compound, symmetry, case, functional, remark, result
BiBaLi(11-20) slab, No. 194, 7.5 Å film, mBEEF, -, computed band gap 0.26 eV
B2 IrAl, Pm-3m, "V substituting for Ir, 1 in 16", HSE12, -, density of electronic states g(E) within roughly 0.4 eV on either side of the Fermi level 0.077 states/eV per atom; spin polarization around the Fermi energy -2.33 %; total magnetic moment per cell 2.861 μ_B; largest on-site spin moment 2.450 μ_B
ordered Ca3Si0.5Ge0.5N3, No. 146, -, r²SCAN, -, "speed of sound (shear waves, polycrystal) 4.277 km/s; Debye temperature from elastic constants 561.5 K"
ZnCu2Br4, No. 111, -, BLYP, -, electron effective mass m* 0.27 mₑ
Sn2In3Pd2AgCu4, No. 8, -, PET-OMAD-S (machine-learned potential), -, atomic volume 18.7 A^3/atom
Gd2Si2O7, P21/c, "(010) surface, 11.0 Å film", r²SCAN, -, E_vac − E_VBM 6.25 eV
TiSi2C3, No. 8, "gallium replacing silicon (site 1 of 4), 1 in 16", PBEsol, -, total magnetic moment per cell 1 μ_B; largest on-site spin moment 0.218 μ_B
NbTi2(001) slab, No. 139, 4.4 Å film, HSE06, -, electron work function 3.20 eV
Sn2TaS4Se2, No. 8, "sheet, 1 layer", HSE06+D3(BJ), doubtful: it includes the strain energy of another functional's geometry, formation enthalpy -0.51 eV/atom
ordered Hf0.25Zr0.75N(110) slab, No. 123, 11.4 Å film, mBEEF, -, electron work function 2.22 eV
V7Mo2, C2/m, "(100) surface, 9.0 Å film", AM05, doubtful: it includes the strain energy of another functional's geometry, surface energy γ 3.30 J/m2
Cd2In2O5, R3m, "(11-20) surface, 7.1 Å film", LDA, -, computed band gap 0.56 eV
B8 AlP, -, -, r²SCAN, -, lattice parameter a 3.596 Å; c 5.689 Å
Ti2TaSi6, C222, "(001) surface, 19.6 Å film", optB86b-vdW, -, density of electronic states g(E) within roughly 0.2 eV on either side of the Fermi level 0.439 states/eV per atom
CdKFr2F6, No. 87, "oxygen replacing fluorine (site 1 of 2), 1 in 18", r²SCAN, -, lattice parameter a 6.645 Å; c 9.291 Å; mean distance between the dopant and the closest atom 1.925 Å; change in average atomic volume -0.448 %
CrI3, -, "manganese replacing chromium in a sheet, 1 in 8", TPSS, -, electron work function 5.55 eV